Computed values

bare Si(100) slab with p(2×2) dimer buckling, C atom (bonded to 3 H and O; one of 4 alike) of intact adsorbed Ti(OMe)4, coverage 0.85 per nm²
functional: HSE06 ΔSCF on r2SCAN+rVV10 geometries
remark: its lab check passed, but had no case like this; less sure, as electrons probably drifted into a level that the hole pulls down
C 1s core ionization energy (relative to the vacuum level of the surface with no adsorbate, calibrated using one experimental peak): 291.91 eV

Ru(0001) surface with a 1/4 ML p(2×2) oxygen adlayer in hcp hollow sites, C atom (in C14H17Ru; bonded to 2 H and 2 C; one of 2 alike) of the adsorbed product of the step Ru(EtCp)2 → C14H17Ru* + H* (Ru(EtCp)2 dissociates at a C-H bond of an ethyl's CH3), coverage 0.99 per nm²
functional: RPBE ΔSCF on r2SCAN+rVV10 geometries
remark: its lab check passed, but had no case like this; the product may have lower forms
Fermi-referenced C 1s XPS binding energy calibrated to a single measured peak: 284.79 eV